Computed values

SbNiS3 (C2/m), at 4.5 GPa | rVV10 | average DOS within approximately ±0.2 eV of the Fermi level: 0.447 states/eV per atom
TiTaC2 (R-3m) | LDA | average DOS within approximately ±0.2 eV of the Fermi level: 0.305 states/eV per atom
rock-salt ZrC (Fm-3m), +4.5% uniaxial strain along [001] | LDA | average DOS within approximately ±0.2 eV of the Fermi level: 0.151 states/eV per atom | Fermi velocity averaged over the Fermi surface: 5.562 10⁵ m/s | total energy per atom referenced to zero strain: 32.96 meV per atom | uniaxial stress (+ tensile, − compressive): 17.59 GPa
CuFe₂Ni₅ (Pmmm) | RPBE | average DOS within approximately ±0.2 eV of the Fermi level: 0.724 states/eV per atom | spin polarisation near the Fermi level: -51.82 % | maximum local spin moment: 2.948 Bohr magnetons
N₃TiVZr (P3m1), +0.8% uniaxial strain parallel to [11̄00] | LDA | average DOS within approximately ±0.2 eV of the Fermi level: 0.519 states/eV per atom
CoCuAl4 (R-3m) | SCAN | average DOS within approximately ±0.2 eV of the Fermi level: 0.463 states/eV per atom
HfW2MoSi4 (Pmmm), at 10 GPa | r²SCAN | average DOS within approximately ±0.2 eV of the Fermi level: 0.508 states/eV per atom
O₆PbRu₂Sr (I4̄2m), biaxially strained by -0.5% in the (110) plane | PBEsol | average DOS within approximately ±0.2 eV of the Fermi level: 0.563 states/eV per atom | spin polarisation near the Fermi level: -22.73 % | maximum local spin moment: 0.788 Bohr magnetons | total energy per atom referenced to zero strain: 0.733 meV per atom | average in-plane stress (tensile positive): -1.673 GPa
niobium phosphide (Pnma), biaxially strained by +1.2% in the (100) plane | PBEsol | average DOS within approximately ±0.2 eV of the Fermi level: 0.389 states/eV per atom | total energy per atom referenced to zero strain: 3.785 meV per atom | average in-plane stress (tensile positive): 3.443 GPa
GaHg (P2₁3), lattice fixed to that of AgHg | PBE | average DOS within approximately ±0.2 eV of the Fermi level: 0.413 states/eV per atom
I₂MoP₂W (P6̄m2) | MS2 | average DOS within approximately ±0.2 eV of the Fermi level: 0.630 states/eV per atom
AlN₅Nb₄ (C2/m), biaxially strained by -1% in the (100) plane | AM05 | average DOS within approximately ±0.2 eV of the Fermi level: 0.336 states/eV per atom
CdLi₂Pd (Fm3̄m) | r²SCAN | average DOS within approximately ±0.2 eV of the Fermi level: 0.309 states/eV per atom
InGaNAs (R3m), -3% biaxial strain in the (0001) plane | WC | average DOS within approximately ±0.2 eV of the Fermi level: 0.126 states/eV per atom
ReS₄W, 2D sheet, uniaxial strain εyy = +2%, y in-plane and ⊥ shortest lattice vector | LDA | average DOS within approximately ±0.2 eV of the Fermi level: 0.440 states/eV per atom | total energy per atom referenced to zero strain: 2.715 meV per atom | uniaxial stress (tension positive): 1.883 N/m
Al₃CoIrPt (P4mm) | PBEsol | average DOS within approximately ±0.2 eV of the Fermi level: 0.380 states/eV per atom
In (I41/amd) | PBE | average DOS within approximately ±0.2 eV of the Fermi level: 0.563 states/eV per atom | Fermi velocity averaged over the Fermi surface: 12.54 10⁵ m/s
Co₂GePt₂Si (P3m1) | SCAN | average DOS within approximately ±0.2 eV of the Fermi level: 0.425 states/eV per atom | spin polarisation near the Fermi level: -23.39 % | maximum local spin moment: 1.576 Bohr magnetons
HfTa2C2Si (P-3m1) | PBE | average DOS within approximately ±0.2 eV of the Fermi level: 0.594 states/eV per atom
Fe₂O₆SnSr (P4/mmm), under 8 GPa pressure | r²SCAN | average DOS within approximately ±0.2 eV of the Fermi level: 0.303 states/eV per atom | spin polarisation near the Fermi level: -5.50 % | maximum local spin moment: 2.922 Bohr magnetons
BaPd₅ (P6/mmm), +4.5% shear, axes [112̄0] and [11̄00] | optB88-vdW | average DOS within approximately ±0.2 eV of the Fermi level: 0.867 states/eV per atom
C₂In₂Sc₃Sr₃ (P4̄m2) | r²SCAN | average DOS within approximately ±0.2 eV of the Fermi level: 0.853 states/eV per atom
C₂Co₃Mg₂Ni₃ (P4̄m2) | PBEsol | average DOS within approximately ±0.2 eV of the Fermi level: 0.619 states/eV per atom | relative energy E_rel (reference: Pmmm ordering): 11.91 meV per atom
Hf₂MoN₄Zr (P4mm) | PBEsol | average DOS within approximately ±0.2 eV of the Fermi level: 0.467 states/eV per atom
PtSn4-type IrSn₄, biaxially strained by +1.5% in the (001) plane | r2SCAN+SOC | average DOS within approximately ±0.2 eV of the Fermi level: 0.360 states/eV per atom
Ga₂PSb (R3m), (0001) in-plane biaxial strain of -3%, no out-of-plane cell relaxation | PBEsol | average DOS within approximately ±0.2 eV of the Fermi level: 0.053 states/eV per atom | total energy per atom referenced to zero strain: 23.35 meV per atom | average in-plane stress (tensile positive): -5.344 GPa
Nb2CSi (Pmmn) | PBE | average DOS within approximately ±0.2 eV of the Fermi level: 0.588 states/eV per atom
Ag₂Na₃ (P4/mmm) | PBEsol | average DOS within approximately ±0.2 eV of the Fermi level: 0.286 states/eV per atom
AlBaFS₂ (P4/mmm) | LDA (remark: doubtful) | average DOS within approximately ±0.2 eV of the Fermi level: 0.017 states/eV per atom
HfSi₂Ti (P2₁/m), -2.4% uniaxial strain parallel to [100] | WC | average DOS within approximately ±0.2 eV of the Fermi level: 0.271 states/eV per atom
Co₄ScSi (P6̄m2), biaxially strained by +2.4% in the (0001) plane | PBEsol | average DOS within approximately ±0.2 eV of the Fermi level: 1.162 states/eV per atom | spin polarisation near the Fermi level: -63.06 % | maximum local spin moment: 1.493 Bohr magnetons
Ni₃PdSi₄ (Pm), biaxially strained by +0.75% in the (100) plane | PBE | average DOS within approximately ±0.2 eV of the Fermi level: 0.290 states/eV per atom | total energy per atom referenced to zero strain: 1.199 meV per atom | average in-plane stress (tensile positive): 2.008 GPa